SrAl2S4 in I422, #97 was studied in PBEsol, where its conduction-band effective mass equals 0.45 m₀.
RbSO4F in P-1, #2 was studied in PBEsol+D3 (remark: doubtful), where its conduction-band effective mass equals 6.87 m₀.
ZnTiO3 in I4/mcm, #140 was studied in r2SCAN, where its conduction-band effective mass equals 0.32 m₀.
Within SCAN+rVV10, Ca2Cu2Cr2TeS5 in Pm, #6 (remark: doubtful) is found to have a conduction-band effective mass of 0.57 m₀.
C14H22CuN4 in P-1, #2 (pressure: 0.5 GPa) was studied in optB88-vdW+U (remark: doubtful), where its conduction-band effective mass equals 4.86 m₀.
Within HSE06+D3, SnTeS4 in P2/m, #10 (+3% [100]/[010] shear strain) is found to have a conduction-band effective mass of 0.45 m₀.
Within r2SCAN, YTaO4 in P21 is found to have a conduction-band effective mass of 1.43 m₀.
Within rVV10, C2H4O2SSe in Pc, #7 (pressure: 3 GPa) is found to have a conduction-band effective mass of 0.85 m₀.
Within r2SCAN+D3(BJ), SiS2 in I4/mcm is found to have a conduction-band effective mass of 0.84 m₀.
epsilon-TeI4 ([001] axis strained uniaxially by +2.25%) was studied in r2SCAN+D3(BJ), where its conduction-band effective mass equals 1.14 m₀.
LiCuZnHfS4 in P222, #16 was studied in TPSS, where its conduction-band effective mass equals 0.51 m₀.
SrSbVO5 in P-1 (-3% biaxial strain in the (100) plane) was studied in PBEsol, where its conduction-band effective mass equals 2.82 m₀.
Within PBEsol, MgPb3S4 in C2/m, #12 (+2% biaxial strain parallel to (001)) is found to have a conduction-band effective mass of 0.25 m₀.
Within HSE06, higher manganese silicide Mn4Si7 ([001] axis strained uniaxially by +0.8%) is found to have a conduction-band effective mass of 1.41 m₀.
Ba2ZrO2Se2 in I4/mmm, #139 was studied in PBEsol (remark: doubtful), where its conduction-band effective mass equals 0.51 m₀.
Within r2SCAN+D3(BJ), C12H12N2Te2 in P-1 (at 8 GPa) is found to have a conduction-band effective mass of 0.65 m₀.